crystal; space group; method; shear modulus [GPa]; Young's modulus [GPa]
SrAg₂; Imma, No. 74; r2SCAN; 19; 50